Simulation summary

According to MACE-MPA-0 (machine-learned potential), rock-salt hafnium monocarbide [No. 225] (uniaxial strain ∥ [001]: -3%) has a strain energy of 20.09 meV atom⁻¹ and a uniaxial stress (tension positive) of -17.74 GPa.